Simulation summary

| Compound | Symmetry | Method | Maximum local spin moment [Bohr magnetons] |
|---|---|---|---|
| Cd5NiO6 | C2/m | HISS | 1.780 |